Crystal & Space group & Case & observed & Functional & Remark & Theoretical band gap [eV] \\
\hline
2H-WS2 & P63/mmc & +2.4% shear strain between [1-100] and [0001] & unstrained WS2 (P63/mmc): band gap 1.4 eV (bulk, indirect) & GFN1-xTB (tight binding) & doubtful: it relaxed to a cell whose proportions differ from the given one's by over 8% & 1.84 \\
MnNi2 & Immm & - & - & AM05 & not the ground state & 0.00 \\
In2Ge & Fm-3m & - & - & DFT-LDA & - & 0.00 \\
NiCo2HfO6 & R3 & +2.4% (0001) biaxial strain, out-of-plane dimension fixed & - & r²SCAN & doubtful: the run may have ended in a false, metastable or unconverged electronic or spin state & 0.00 \\